Computed values

With r2SCAN+rVV10, we obtain for the reaction O-[C4H12NSi]* + Hf(MeCp)2Me(OMe) → O-Hf(MeCp)2(OMe)* + [C4H12NSi]Me (Hf(MeCp)2Me(OMe) = methoxo(methyl)bis(methylcyclopentadienyl)hafnium) at a full inhibitor layer of bis(dimethylamino)dimethylsilane (bound by SiMe2(NMe2)2 + H* → SiC4H12N* + C2H7N; 1.7 per nm²), less one molecule per cell, on a-HfO2 slab with 6.7 surface OH per nm² (lateral cell area: 1.19 nm²) (remark: an unconfirmed saddle; one patch of a glass that a learned potential made; other bonds change too) a length of the reacting Si–C bond in the transition-state structure of 2.43 Å, a length of the reacting Hf–O bond in the transition-state structure of 2.38 Å, a length of the reacting Si–O bond in the transition-state structure of 1.70 Å and a length of the reacting Hf–C bond in the transition-state structure of 2.48 Å.
With r2SCAN+rVV10, we obtain for the reaction O-[C3H9Si]* + AlEt3 → O-AlEt2* + [C3H9Si]Et (AlEt3 = triethylaluminium) at a full inhibitor layer of (dimethylamino)trimethylsilane (bound by SiMe3(NMe2) + H* → SiC3H9* + C2H7N; 2.8 per nm²) on amorphous SiO2 with 4.1 OH per nm² (1.45 nm² cell) (remark: one patch of a glass that a learned potential made; the slab has a lower form) a length of the reacting Si–C bond in the transition-state structure of 2.65 Å, a length of the reacting Al–O bond in the transition-state structure of 1.91 Å, a length of the reacting Si–O bond in the transition-state structure of 1.94 Å and a length of the reacting Al–C bond in the transition-state structure of 2.06 Å.
With r2SCAN+rVV10, we obtain for the reaction O-[C3H9Si]* + Ru(EtCp)2 → O-Ru(EtCp)* + [C3H9Si]EtCp (Ru(EtCp)2 = bis(ethylcyclopentadienyl)ruthenium) at a full inhibitor layer of (dimethylamino)trimethylsilane (bound by SiMe3(NMe2) + H* → SiC3H9* + C2H7N; 3.4 per nm²), less one molecule per cell, on a-TiO2 slab with 4.1 surface OH per nm² (lateral cell area: 1.46 nm²) (remark: one patch of a glass that a learned potential made) a length of the reacting Si–C bond in the transition-state structure of 2.13 Å, a length of the reacting Ru–O bond in the transition-state structure of 2.57 Å, a length of the reacting Si–O bond in the transition-state structure of 1.90 Å, a minimum reacting Ru-C separation at the transition state among 5 of 2.16 Å and a maximum reacting Ru-C separation at the transition state among 5 of 2.55 Å.
Calculations on the reaction O-[C3H9Si]* + GaMe3 → O-GaMe2* + [C3H9Si]Me (GaMe3 = trimethylgallium) at a full inhibitor layer of (dimethylamino)trimethylsilane (bound by SiMe3(NMe2) + H* → SiC3H9* + C2H7N; 2.7 per nm²), less one molecule per cell, on amorphous Al2O3 with 7.2 OH per nm² (1.11 nm² cell) with r2SCAN+rVV10 (remark: an unconfirmed saddle; one patch of a glass that a learned potential made; the slab has a lower form) yield a length of the reacting Si–C bond in the transition-state structure of 2.26 Å, a length of the reacting Ga–O bond in the transition-state structure of 1.91 Å, a length of the reacting Si–O bond in the transition-state structure of 1.86 Å and a length of the reacting Ga–C bond in the transition-state structure of 2.15 Å.